First-principles data

SevenNet-l3i5 (machine-learned potential) run on monoclinic Ti4Mo3 [C2/m], (100) biaxial strain, ε = -1.5% finished: strain-induced change in total energy = 3.207 meV atom⁻¹, direction-averaged in-plane stress σip (positive for tension) = -2.238 GPa
r²SCAN run on hexagonal Y3PdIn5 [P-62m], -0.75% strain applied along the [1-100] axis finished: D(E) averaged from about 0.2 eV below to about 0.2 eV above EF = 0.286 states/eV per atom, strain-induced change in total energy = 0.408 meV atom⁻¹, uniaxial stress (tension positive) = -0.777 GPa
GGA-PBEsol run on cubic LaCu5 [F-43m] finished: ΔEf = -0.09 eV per atom [measured: LaCu5 (P6/mmm): formation enthalpy -75.7 kJ/mol (298 K)]
GGA-PBEsol run on tetragonal Al7P5As2 [I-4m2] finished: calculated Eg = 1.30 eV
GGA-PBEsol run on BePb3S4 [R-3m] finished: volume = 21.9 Å^3/atom
PBEsol+DMFT run on orthorhombic ordered Hf1.5Ti2.5Zn [Amm2] finished: maximum PM-phase persistent d-shell moment = 0.246 μ_B, largest equal-time local magnetic moment of any d shell = 1.686 μ_B, quasiparticle mass enhancement factor m*/mb = 1.150
r²SCAN run on tetragonal FePt3Pd12 [P4/mmm], at a pressure of 10 GPa finished: total magnetic moment per atom = 0.49 Bohr magnetons per atom
r²SCAN run on tetragonal ordered Sr0.5Ca0.5MgCu2 [P4/mmm] finished: D(E) averaged from about 0.4 eV below to about 0.4 eV above EF = 0.412 states/eV per atom
vdW-DF2 run on tetragonal LiSr2CuO4 [P4/mmm] finished: volume = 14.4 Å^3/atom
r²SCAN run on orthorhombic MnFeZn4 [Immm] finished: D(E) averaged from about 0.2 eV below to about 0.2 eV above EF = 0.351 states/eV per atom, near-EF spin polarization = -38.65 %, largest atomic spin magnetic moment = 3.818 μ_B
MACE-MPA-0 (machine-learned potential) run on orthorhombic VFePd4 [Cmmm] finished: compression modulus = 160 GPa
GGA-PBEsol run on monoclinic RhBi2 [C2/m] finished: D(E) averaged from about 0.2 eV below to about 0.2 eV above EF = 0.552 states/eV per atom, arithmetic mean of the Voigt and Reuss shear moduli = 17.33 GPa, Young's modulus (Voigt–Reuss–Hill average) = 47.13 GPa, ν (Hill average) = 0.360, longitudinal sound speed in the polycrystalline material = 2.592 km/s, transverse elastic wave velocity in the polycrystal = 1.212 km/s
GGA-PBEsol run on orthorhombic CuAg3V4O12 [Immm] finished: a = 7.338 Å, unit-cell edge length b = 7.340 Å, length of lattice vector c = 7.393 Å, ρ_calc = 6.529 g/cm^3, nearest-neighbor distance averaged over all atoms = 1.963 Å, minimum first-shell coordination distance d_min of Cu = 1.993 Å
r2SCAN+D3(BJ) run on Zr3SnSe6Te2 [P1], at 3 GPa finished: D(E) averaged from about 0.4 eV below to about 0.4 eV above EF = 0.196 states/eV per atom
HSE run on orthorhombic SnHg3Se2Te2 [Cmm2] finished: calculated lowest direct band-gap energy E_dir = 0.953 eV
HSE12 run on rhombohedral BiBr3 [R-3] finished: calculated Eg = 3.92 eV